DFT results

Formula, Symmetry, Case, Functional, Remark, Result
LaAlSi2O7, C2, -, revTPSS, -, hole mass (harmonic mean over directions) 1.619 m_e
trigonal C5Si, P3m1, ε_biax = -1.5% in the (0001) plane, non-SCC DFTB+LJ (tight binding), -, "hole mass (harmonic mean over directions) 0.559 m_e; energy relative to the unstrained cell 6.370 meV/atom; mean in-plane stress, positive in tension -9.049 GPa"
cubic K2SeBr6 (potassium hexabromoselenate(IV)), Fm-3m, -, PBE+D3, doubtful, hole mass (harmonic mean over directions) 1.060 m_e
rhombohedral LaYAl2O6, R32, -, GGA-PBEsol, doubtful, hole mass (harmonic mean over directions) 0.972 m_e
orthorhombic Pb4Zr2Sb2O13, Imm2, -, r²SCAN, -, hole mass (harmonic mean over directions) 0.961 m_e
Ga2AlP2As, P3m1, -, GGA-PBE, -, hole mass (harmonic mean over directions) 0.183 m_e; shear modulus (Hill average) 46.28 GPa; Young's modulus (Hill average) 114.7 GPa; elastic constant C11 143.4 GPa; elastic constant C12 43.03 GPa
hexagonal MgS (magnesium sulphide), P6_3mc, ε_biax = +1% in the (0001) plane, PBE+D3(BJ), -, "hole mass (harmonic mean over directions) 0.678 m_e; energy relative to the unstrained cell 1.362 meV/atom; mean in-plane stress, positive in tension 1.014 GPa"
hexagonal Ca2SbBr, P-6m2, -, GGA-PBEsol, -, hole mass (harmonic mean over directions) 0.714 m_e